First-principles data

bare monoclinic HfO2(001), C atom (bonded to 2 H, C and Ga, and to Hf of the surface) of intact adsorbed GaEt3, coverage 0.95 per nm² by r2SCAN on r2SCAN+rVV10 geometries (remark: the surface is metastable, as it has a lower form) => ground-state QTAIM charge of C -0.51 e, Q_Bader of C (final state, incl. core-hole charge) -1.25 e, Bader electrons gained by the adsorbate upon core-hole creation (overestimates the charge transfer) 0.22
bare tetragonal SrTiO3(001), SrO-ended, ordered monolayer of the amine C4H11N (R-NH2 → RNH2*, R = butyl), 3.3 molecules per nm², 1 per cell by rev-vdW-DF2 (remark: not checked against measurements) => energy of reaction per attached molecule starting from the unfunctionalised substrate and the gas (negative if downhill) -1.02 eV, monolayer formation energy per unit area from the uncoated surface and the gas (negative if favourable) -3.4 eV/nm²
hafnium nitride (HfN) (No. 225), niobium diffusion via vacancies, on Hf's site, paired with a vacancy of Hf by RPBE on r2SCAN geometries (remark: not checked against measurements) => solute–vacancy binding enthalpy at 0 K (positive when the pair is bound) 0.04 eV
sapphire (aluminum oxide), nearest-neighbor La_Al–V_O pair, charge +1, spin 1/2, about C1 symmetry, nucleus: La with 10 O at 2.15 to 3.00 Å, part of the defect, 2.99 Å from the atom with the most spin by HSE06 => spin density integrated over the atom's Voronoi cell 0.221 electrons, site-projected net spin of s character (PAW sphere) 0.011 electrons, p contribution to the site's PAW-sphere spin magnetisation 0.031 electrons, integrated d spin density inside the atomic PAW sphere 0.083 electrons, f-orbital spin population in the atom's PAW sphere 0.013 electrons
PF3-precovered Ir(111) (2.9 PF3 per nm²) with adsorbed H2O2, 1.03 nm² cell by rev-vdW-DF2 (remark: this method missed its lab check on clean surfaces) => adsorption energy, with more negative values meaning stronger binding -0.69 eV, adsorption energy difference from the bare surface (positive if weaker) -0.03 eV
pristine Mo(110), band of the C-H stretch of CH3 bonded to C (the lower in wavenumber of 2 such; one mode per cell) at the reacting site before the step Et* → CH2=CH2* + H* (earlier: Et is adsorbed alone), 1.1 nm² cell by PBEsol => d_avg of the bonds involved in the stretching mode 1.183 Å
c-boron nitride, V_N center, net spin 0 μB at charge +1 and 1 μB at charge 0 by r²SCAN (remark: this method missed its lab check) => (+/0) CTL above the VBM 3.98 eV, (+/0) CTL below the CBM 1.01 eV
amorphous In-Zn oxide (In:Zn = 5:1), Zn atom (bonded to 5 O; 3.65 Å from the defect) at interstitial H (charge -1; as H on metal; nearest metals In at 1.9 Å, In at 2.0 Å, Zn at 2.7 Å, In at 2.9 Å and In at 3.5 Å) by r²SCAN (remark: such values missed their lab check; a learned potential made the glass; usually not the lowest form at this charge; includes a lasting rearrangement of the glass; the sign means little, as η is near 1) => C_Q (e²qQ/h) of ⁶⁷Zn 23.4 MHz, asymmetry parameter η of the electric field gradient tensor 0.94
MgO (Fm-3m), Ga on Mg's site next to Ti on Mg's site, charge 0, spin 1/2, about C2v symmetry, nucleus: Ti with 6 O at 2.05 to 2.34 Å, part of the defect and with the most spin by r2SCAN on HSE06 geometries (remark: not checked against measurements; this charge is never the stable one) => ⁴⁷Ti quadrupolar coupling constant 25.1 MHz
HZO (HfZrO4) (No. 7), nearest-neighbor Mg_Hf–W_Hf pair, polar orthorhombic phase, Hf and Zr in alternate (001) planes, charge -2, spin 1, about C1 symmetry, nucleus: Mg with 6 O at 2.07 to 2.30 Å, part of the defect, 3.57 Å from the atom with the most spin by PBEsol on HSE06 geometries (remark: the isotropic part lacks core polarization) => isotropic hyperfine constant a(²⁵Mg) -1.02 MHz, axial component b of the ²⁵Mg hyperfine tensor (A∥ = A_iso + 2b) -0.13 MHz
platinum dialuminide (PtAl2) (No. 225), Ga_Pt center by RPBE on r2SCAN geometries (remark: not checked against measurements) => solution energy of Ga relative to bulk Ga and bulk Pt 2.23 eV
SiO2/4H-SiC(11-20) interface, Si atom (bonded to 2 O at 1.64 to 1.66 Å, 1 C at 1.97 Å and 1 Si at 2.52 Å; 1.3 Å from the defect's centre; 0.8 Å into the amorphous SiO2 from the interface) at an O vacancy with added H (charge -1; 0.8 Å into the amorphous SiO2 from the interface) in a stack by HSE06 ΔSCF (remark: atoms' shifts narrowly missed their lab check; one small model of the interface; its carriers may lie in a trap of the stack's own; the passivant doesn't stay bonded at the defect; the frozen core made Si's shifts 12% too large in test molecules) => Si 2p core-level shift relative to the same atom in the defect-free structure -1.26 eV
F-43m ZnSe containing 6.9×10²⁰ cm⁻³ of I_Se defects (3.12% of Se sites), periodic array of neutral dopants, at the undoped r2SCAN lattice, no spin-orbit coupling by LAK on r2SCAN geometries (remark: not checked against measurements) => rigid-band EF − E_CBM of the pure host at equal electron concentration 1.073 eV, N(EF) of the undoped host with rigid bands filled to the same electron concentration 2.2e+21 per eV per cm³
aqueous cleavage of the Si-Si bond of Si(OH)3-SiH2BH3⁻ (a cluster model of boron-doped silicon) by water, 3 further explicit waters, in pure water, associative path by B3LYP-D4/C-PCM (remark: this method missed its lab check) => Gibbs free energy rise ΔG (25 °C, between the two barrier-defining points of ωB97M-V) 170.2 kJ mol⁻¹
HCl-dosed clean amorphous InGaZnO4, 7.7 HCl/nm², recoil ejection of ZnCl from the surface, kick along the outward normal to the group ZnCl as a whole with ligands that it shared with its neighbours, which has 1 Zn-O, 2 Zn-Cl and 1 Cl-Zn bonds to the surface and whose Zn lies 0.91 Å below the highest atom, 1.16 nm² cell at 0 K by r²SCAN (remark: not checked against measurements; a learned potential made the glass) => ΔE for removal of neutral ZnCl to infinity (all atoms frozen) 7.15 eV
cleavage of Si3H8* into SiH3SiH2SiH2* + H* on a NbSi2(10-12) slab terminated by Si and pre-covered by 7.8 CH3O per nm², 1.53 nm² cell by optB88-vdW//rev-vdW-DF2 (remark: the same calculation in rev-vdW-DF2 missed its lab check on clean surfaces' barriers; the barrier may be too high, as the path starts above the reactants' lowest state; the surface itself rearranges; the layer rearranges into a higher form than its reference, and a lower one may exist) => apparent activation barrier, referenced to the gas-phase reactant 1.40 eV
clean gold (111) surface, ordered monolayer of the phosphonic acid C10H6F17O3P (R-PO(OH)2 → RPO3* + H2, R = 1H,1H,2H,2H-perfluorodecyl), 3.43 molecules per nm², 1 per cell by BEEF-vdW on rev-vdW-DF2 geometries (remark: not checked against measurements; without the herringbone reconstruction) => energy of reaction per attached molecule starting from the unfunctionalised substrate and the gas (negative if downhill) 0.77 eV, work function of the unfunctionalized surface 5.37 eV
hydroxylated monoclinic ZrO2(001), with 7.5 bridging OH per nm², surface Zr atom (bonded to 6 O, and to N of the adsorbate; 1.0 Å below the adsorbate-free surface's top heavy atom) beside the adsorbed product of the step O-H* + Zr(NEtMe)4 → O-Zr(NEtMe)3* + HNEtMe, coverage 0.93 per nm² by HSE06 ΔSCF on r2SCAN+rVV10 geometries (remark: its lab check passed, but had no case like this; its calibration, in a metal, may not carry over; the product may have lower forms; less sure for a transition metal in a compound) => BE(Zr 3d5/2) relative to E_vac of the surface prior to adsorption (single-line experimental calibration) 186.62 eV
the aqueous cleavage of the Hf-O bond of Hf(OH)3-OAl(OH)2(H2O) (a cluster model of doped or mixed HfO2) by F⁻, 3 further explicit waters, etchant at 1 mol/L, a path on which the metal first binds the new group by ωB97M-V/SMD//B3LYP-D4 (remark: this method missed its lab check; the metal has fewer neighbors than in many solids, so may react far more easily than its film; the metal may hold too few waters; ωB97M-V's barriers on metals are below measured ones; forms with a further bridge, which can be much lower, were left out) => Gibbs free energy barrier at 25 °C (largest rise from the reactants or any preceding minimum) 49.4 kJ mol⁻¹, log10 of the reaction rate per bond in 1/s from the Eyring equation at 25 °C with 1 M etchant 4.1
zincblende ZnO with 2.08% Si and 2.08% charge-compensating vacancies on the cation sublattice, stress-free, one quasi-random Zn46SiO48 cell by r2SCAN+rVV10 (remark: not checked against measurements) => lattice parameter a 4.532 Å
5-atom cobalt nucleus on the clean IrO2(110) surface, unreacted with the surface by RPBE (remark: the same calculation in r2SCAN+rVV10 missed its lab check; may include a change of the surface itself; the thin slab distorts) => heaped or upright form energy, taken relative to the flat-lying form -0.63 eV
cluster of 5 In atoms on Si(111) with each top Si atom bonded to one CH3, lowest heaped or upright form by r2SCAN+rVV10 => shortest In-In internuclear distance in the cluster 2.81 Å, shortest interatomic distance to H in the surface 2.90 Å, net atomic charge summed over the cluster, Bader method 0.08 e, net Hirshfeld spin moment of the cluster 0.9 μ_B, cluster/support interaction energy with the isolated cluster kept at its adsorbed geometry (positive for attraction) 0.66 eV
lone Nb ad-atom on Pd(111) by RPBE (remark: the same calculation in r2SCAN+rVV10 missed its lab check on metal adatoms; the program warned about an electronic state; the slab's magnetism may be an artefact) => adatom binding energy relative to the free atom (negative = bound) -5.647 eV
the aqueous oxidation of the Ge-Si bond of GeH2(SiH3)-SiH3 (a cluster model of SiGe) by H2O2, 6 further explicit waters, etchant at 1 mol/L, multistep oxidation by ωB97M-V/SMD//B3LYP-D4 (remark: this method missed its lab check) => electronic energy ΔE of the product complex referenced to the free reactants -448.9 kJ mol⁻¹
amorphous oxide of In and Ga in the atomic ratio 2:1, In atom (bonded to 5 O; 3.00 Å from the defect) at interstitial H (charge -1; as a hydroxyl; nearest metals Ga at 2.4 Å, In at 2.5 Å, In at 2.7 Å, In at 2.9 Å and In at 3.0 Å) by LAK on r2SCAN geometries (remark: such values missed their lab check, which had only other elements; a learned potential made the glass; the structure isn't a minimum in HSE06; it may ionize in a larger cell; metals trap two of the electrons, and in HSE06 such forms are almost never as stable as charge +1) => ¹¹⁵In quadrupolar coupling constant C_Q 327 MHz
otherwise clean GaP(110), reaction In(CH3)2* → InCH3* + CH3(g) (desorption of a radical) at a surface P atom, 1.25 nm² cell by rev-vdW-DF2//r2SCAN+rVV10 (remark: not checked against measurements) => calculated desorption energy 2.16 eV
β-Si3N4(0001) with 6.0 NH2 and 6.0 NH per nm², etch step (*N)2(*NH)ZrF + HF(g) → (*N)2ZrF2···*NH2 (HF adding across the Zr-N back bond (to *NH); Zr in place of the reacting Si atom; the site also has a dative bond to *NH), 1.50 nm² cell by rev-vdW-DF2//r2SCAN+rVV10 (remark: r2SCAN+rVV10 missed its lab check on barriers) => barrier height ΔE‡ above the adsorbed pre-reaction complex 0.68 eV, TS energy relative to isolated reactants -0.06 eV, Ea,rev 1.51 eV, overall barrier height (largest energy of any state relative to any preceding state) 0.68 eV
the aqueous cleavage of the Si-Ge bond of Si(OH)3-Ge(SiH3)3 (a cluster model of SiGe) by water, 3 further explicit waters, in pure water, associative path by ωB97M-V/SMD//B3LYP-D4 (remark: this method missed its lab check; the change with temperature is unreliable; ωB97M-V's barriers for Ge and SiGe are far above those from measured etch rates) => Gibbs free energy barrier at 80 °C (largest rise from the reactants or any preceding minimum) 75.3 kJ mol⁻¹, log10 of the Eyring rate constant per bond (s⁻¹) in pure water at 80 °C 1.7, Gibbs free energy barrier at 160 °C (largest rise from the reactants or any preceding minimum) 91.0 kJ mol⁻¹, log10 of the Eyring rate constant per bond (s⁻¹) in pure water at 160 °C 2.0
otherwise uncovered (110) surface of InP, reaction CH3* + H* → CH4(g) (recombinative desorption) at two bonded surface atoms (In-CH3 and P-H), 1.47 nm² cell by transition-state theory on HSE06-D3(BJ)//r2SCAN+rVV10 (remark: r2SCAN+rVV10 missed its lab check on barriers; a higher saddle may lie on the way) => base-10 logarithm of the barrier-crossing rate constant in s⁻¹ at 400 °C -0.4, base-10 logarithm of the barrier-crossing rate constant in s⁻¹ at 550 °C 2.1, base-10 logarithm of the barrier-crossing rate constant in s⁻¹ at 700 °C 3.8
amorphous oxide of Ga and Zn in the atomic ratio 1:5, O atom (bonded to 1 Ga and 3 Zn; 2.80 Å from the defect) at an O vacancy with one H 2.4 Å away (charge -1; as H on metal; the missing O was bonded to 4 Zn; the metals nearest to the vacant site are Zn at 1.6 Å, Zn at 1.6 Å, Zn at 1.8 Å, Zn at 2.3 Å and Zn at 3.2 Å) by LAK on r2SCAN geometries (remark: such values missed their lab check; a learned potential made the glass; the structure isn't a minimum in HSE06; it may ionize in a larger cell; metals trap two of the electrons, and in HSE06 such forms are almost never as stable as charge +1; the sign means little, as η is near 1) => nuclear quadrupole coupling constant C_Q of ¹⁷O -2.53 MHz
reaction Zn(iPr-amd)(C2H5)* → Zn(iPr-amd)* + C2H5* on Cu(111), iPr-amd: N,N'-diisopropylacetamidinate by rev-vdW-DF2 (remark: this method missed its lab check) => energy barrier for the surface reaction from the adsorbed initial state 0.67 eV, apparent activation barrier, referenced to the gas-phase reactant -0.81 eV
amorphous oxide of In and Zn in the atomic ratio 1:3, O atom (bonded to 2 In and 2 Zn; 2.99 Å from the defect) at interstitial H (charge +1; as a hydroxyl; nearest metals Zn at 2.4 Å, Zn at 2.4 Å, Zn at 2.6 Å, Zn at 2.6 Å and In at 2.6 Å) by r²SCAN (remark: not checked against measurements; a learned potential made the glass; without the cell's charged background, about 0.2 eV higher per unit of positive charge; with the core hole its sign may differ) => initial-state O 1s core-level binding energy shift relative to the O average in the defect-free film 0.14 eV, change in the atom's initial-state O 1s binding energy on introducing the defect -0.06 eV